Computed values

HSE06 + SOC gives In0.6875Ga0.3125As0.25P0.75/In0.875Al0.125As on InP(001) an electron barrier from the first layer into the second of -0.244 eV, a hole barrier from the first layer into the second of -0.288 eV, a calculated first layer's gap of 1.131 eV and a calculated second layer's gap of 0.600 eV.
a dielectric-dependent hybrid + SOC predicts that the LaInO₃/PbSnO₃ interface (substrate: LaInO₃(001)) (remark: this method failed a lab check: barrier for electrons) has an electron barrier from the first layer into the second of -1.328 eV.
HSE06 + SOC gives the In₀.₇₅Ga₀.₂₅As₀.₆₂₅Sb₀.₃₇₅/GaSb interface (substrate: GaSb(001)) an electron barrier from the first layer into the second of 0.722 eV, a hole barrier from the first layer into the second of -0.238 eV, a calculated first layer's gap of 0.105 eV and a calculated second layer's gap of 0.589 eV.
HSE06 + SOC predicts that the InP/MgSe₁₋ₓTeₓ (x = 0.1875) interface (substrate: InP(110)) (remark: this method failed a lab check: barrier for electrons) has an electron barrier from the first layer into the second of 0.822 eV.